DFT results

Crystal & Symmetry & Case & Functional & Result \\
\hline
Ca3 Zn1 & Cmcm, No. 63 & - & DFT-r2SCAN & density of states within about 0.4 eV of the Fermi level 0.983 states/eV per atom \\
TaCrB4 & P6/mmm & Cu substituting for Cr, 1 in 4 & DFT-PBEsol & density of states within about 0.4 eV of the Fermi level 0.367 states/eV per atom; spin polarisation near the Fermi level 24.84 %; net spin moment of the cell 4.634 μB; largest spin moment on one atom 1.498 μB \\
Ti4TaGe3 & I4/mcm & neutral Ta vacancy, 32-atom cell & DFT-PBEsol & density of states within about 0.4 eV of the Fermi level 0.897 states/eV per atom \\
S4 V3 & P6$_3$/m, No. 176 & sulfur-site bromine (4-fold site), 12.5% Br & optB88-vdW & density of states within about 0.4 eV of the Fermi level 0.508 states/eV per atom \\
CaPdAl6 & P4/mmm & In substituting for Pd, 1 in 4 & r2SCAN+SOC & density of states within about 0.4 eV of the Fermi level 0.236 states/eV per atom \\
Ti3AlC & R-3m & - & DFT-r2SCAN & density of states within about 0.4 eV of the Fermi level 0.650 states/eV per atom \\
Ca1 Pt2 Si1 Zn1 & P4/nmm, No. 129 & neutral missing platinum atom (5-fold site), 30-atom cell & GAM & density of states within about 0.4 eV of the Fermi level 0.490 states/eV per atom \\
Au3 Cu1 Ga4 Sr2 & C222, No. 21 & gallium-site germanium (site 1 of 3), 1 in 12 & DFT-r2SCAN & density of states within about 0.4 eV of the Fermi level 0.406 states/eV per atom \\
Ba2ScP2 & C2/c & Se substituting for P, 1 in 12 & DFT-HSE06 & density of states within about 0.4 eV of the Fermi level 0.548 states/eV per atom \\
L10 AuCu & - & - & BEEF-vdW & density of states within about 0.4 eV of the Fermi level 0.272 states/eV per atom \\
La2 Pd1 Ru1 & Fm-3m, No. 225 & neutral antisite palladium on the lanthanum sublattice, 32-atom cell & TM & density of states within about 0.4 eV of the Fermi level 0.666 states/eV per atom \\
Bi1 O8 Sc2 W1 & Cmmm, No. 65 & oxygen-site nitrogen (next to 2 Sc and 1 W), 1 in 16 & PBEsol+D3(BJ)-ATM & density of states within about 0.4 eV of the Fermi level 0.149 states/eV per atom \\